We ran ωB97M-V//ωB97X-D3(BJ) on the gas-phase reaction Si(CH3)3(NHSi(CH3)3) + SiH(NH2)3 → SiH(CH3)3 + Si(CH3)3(NHSi(NH2)3) (second reactant: a molecular model of a hydride on nitride; surface modeled: silicon nitride) (remark: not checked against measurements) and found that its H(products) − H(reactants) at 298 K is -15.5 kJ mol⁻¹, its reaction free energy ΔG at 100 °C and 1 bar is -11.5 kJ mol⁻¹, its reaction free energy ΔG at 200 °C and 1 bar is -10.4 kJ mol⁻¹, its reaction free energy ΔG at 300 °C and 1 bar is -9.2 kJ mol⁻¹ and its reaction free energy ΔG at 400 °C and 1 bar is -8.1 kJ mol⁻¹.
We ran ωB97M-V//PBE0-D3(BJ) on the gas-phase reaction TeMe2 + H2O → TeMe(OH) + CH4 (remark: not checked against measurements) and found that its molar enthalpy of reaction, Δ_rH_m, at 298 K is 12.8 kJ mol⁻¹, its Δ$_{r}$G (298 K, 1 bar) is 13 kJ mol⁻¹, its Δ$_{r}$G (500 K, 1 bar) is 13 kJ mol⁻¹ and its Δ$_{r}$G (700 K, 1 bar) is 14 kJ mol⁻¹.
We ran PBE0-D3(BJ)//ωB97X-D3(BJ) on the exchange reaction SiH$_{2}$Cl$_{2}$(g) + AlH$_{3}$(g) → SiH$_{3}$Cl(g) + AlH$_{2}$Cl(g) (remark: not checked against measurements) and found that its H(products) − H(reactants) at 298 K is -68.6 kJ mol⁻¹.
We ran PBE0-D3(BJ)//ωB97X-D3(BJ) on the silylation channel of the gas-phase NbF$_{5}$ + Si$_{2}$H$_{6}$ reaction leading to Nb(SiH$_{3}$)F$_{4}$ + SiH$_{3}$F (remark: not checked against measurements) and found that its H(products) − H(reactants) at 298 K is 38.3 kJ mol⁻¹.
When the gas-phase reaction HI → H + I is calculated with ωB97M-V//PBE0-D3(BJ) (remark: not checked against measurements), the 298 K enthalpy of reaction is 284.9 kJ mol⁻¹.
We ran PBE0-D3(BJ) on the gas-phase reaction Mo(OEt)5 → MoH(OEt)4 + MeCHO (remark: not checked against measurements) and found that its molar enthalpy of reaction, Δ_rH_m, at 298 K is 175.5 kJ mol⁻¹ and its reaction entropy at 298 K and 1 bar is 185 J/(mol K).
We ran PBE0-D3(BJ) on the gas-phase reaction SiMe3(NHSiMe3) + HF → SiMe2F(NHSiMe3) + CH4 and found that its molar enthalpy of reaction, Δ_rH_m, at 298 K is -152.4 kJ mol⁻¹ and its reaction entropy at 298 K and 1 bar is 1 J/(mol K).
We ran r2SCAN-D4//ωB97X-D3(BJ) on the gas-phase oxidative addition of H$_{2}$ to Ir(acac) to form IrH$_{2}$(acac) (acac: acetylacetonate) (remark: the same calculation in ωB97M-V missed its lab check on transition metals' reaction enthalpies) and found that its H(products) − H(reactants) at 298 K is -195.7 kJ mol⁻¹.
We ran r2SCAN-D4//ωB97X-D3(BJ) on the silylation channel of the gas-phase Al(CH$_{3}$)$_{2}$Cl + SiH$_{4}$ reaction leading to Al(SiH$_{3}$)(CH$_{3}$)Cl + CH$_{4}$ (remark: not checked against measurements) and found that its H(products) − H(reactants) at 298 K is -2.1 kJ mol⁻¹.
We ran ωB97M-V//PBE0-D3(BJ) on the gas-phase reaction CdMe2 + NH3 → CdMe(NH2) + CH4 (remark: not checked against measurements) and found that its molar enthalpy of reaction, Δ_rH_m, at 298 K is -19.3 kJ mol⁻¹, its Δ$_{r}$G (298 K, 1 bar) is -23 kJ mol⁻¹, its Δ$_{r}$G (500 K, 1 bar) is -26 kJ mol⁻¹ and its Δ$_{r}$G (700 K, 1 bar) is -28 kJ mol⁻¹.
When the protonolysis reaction MoOCl$_{3}$(g) + CH$_{3}$OH(g) → MoO(CH$_{3}$O)Cl$_{2}$(g) + HCl(g) is calculated with PW6B95-D3(BJ)//ωB97X-D3(BJ) (remark: the same calculation in ωB97M-V missed its lab check on transition metals' reaction enthalpies), the H(products) − H(reactants) at 298 K is 1.1 kJ mol⁻¹.
When the abstraction MoO$_{2}$F$_{2}$(g) + H(g) → MoO$_{2}$F(g) + HF(g) is calculated with PBE0-D3(BJ)//ωB97X-D3(BJ) (remark: the same calculation in ωB97M-V missed its lab check on transition metals' reaction enthalpies), the H(products) − H(reactants) at 298 K is -11.2 kJ mol⁻¹.